First-principles data

According to r2SCAN, Sc5ON4 (Immm) has a mean atoms-in-molecules (AIM) charge on Sc of 1.84 e, a mean atoms-in-molecules (AIM) charge on O of -1.50 e and a mean atoms-in-molecules (AIM) charge on N of -1.92 e.

At the r2SCAN+rVV10 level, vacancy-ordered double perovskite Rb2TiI6 shows a mean atoms-in-molecules (AIM) charge on Rb of 0.86 e, a mean atoms-in-molecules (AIM) charge on Ti of 1.75 e and a mean atoms-in-molecules (AIM) charge on I of -0.58 e.

At the r2SCAN+rVV10 level, monoclinic KAgHgSe2 (C2/m) shows a mean atoms-in-molecules (AIM) charge on K of 0.80 e, a mean atoms-in-molecules (AIM) charge on Ag of 0.23 e, a mean atoms-in-molecules (AIM) charge on Hg of 0.37 e and a mean atoms-in-molecules (AIM) charge on Se of -0.70 e.

At the r2SCAN level, tetragonal CaBi(AsO4)2 (I-4) shows a mean atoms-in-molecules (AIM) charge on Ca of 1.66 e, a mean atoms-in-molecules (AIM) charge on Bi of 2.29 e, a mean atoms-in-molecules (AIM) charge on As of 2.84 e and a mean atoms-in-molecules (AIM) charge on O of -1.20 e.

According to r2SCAN+U+rVV10, rhombohedral Mn3VBr8 (R-3m) has a mean atoms-in-molecules (AIM) charge on Mn of 1.35 e, a mean atoms-in-molecules (AIM) charge on V of 1.35 e and a mean atoms-in-molecules (AIM) charge on Br of -0.67 e.

According to r2SCAN+rVV10, monoclinic K2TiSe3 (C2/c) has a mean atoms-in-molecules (AIM) charge on K of 0.82 e, a mean atoms-in-molecules (AIM) charge on Ti of 1.70 e and a mean atoms-in-molecules (AIM) charge on Se of -1.11 e.

According to r2SCAN+rVV10, monoclinic Na2Cu2PuTe4 (C2/m) has a mean atoms-in-molecules (AIM) charge on Na of 0.86 e, a mean atoms-in-molecules (AIM) charge on Cu of 0.20 e, a mean atoms-in-molecules (AIM) charge on Pu of 1.55 e and a mean atoms-in-molecules (AIM) charge on Te of -0.92 e.

At the r2SCAN level, orthorhombic Ti2NbP (Cmcm) shows a mean atoms-in-molecules (AIM) charge on Ti of 0.94 e, a mean atoms-in-molecules (AIM) charge on Nb of 0.15 e and a mean atoms-in-molecules (AIM) charge on P of -2.03 e.